DFT results

Q: What does DFT (PBEsol) give for CdSiSb2 in P4/mmm, No. 123?
A: The volume per atom is 22.5 A^3/atom.

Task: estimate the DFT (PBE) result for ZnTe (at 2 GPa).
Answer: theoretical VBM–CBM gap 1.27 eV
Experimentally, ZnTe (F-43m) at ambient pressure has a band gap of 2.26 eV (298 K).

Q: What does SevenNet-0 (machine-learned potential) give for Ga2PSb in P-4m2, No. 115 (ordered, space group P-4m2, 17% unlike pairs)?
A: The volume per atom is 24.8 A^3/atom.

Q: What does MEAM (force field) give for TiCo in P-6m2, No. 187?
A: The volume per atom is 13.2 A^3/atom.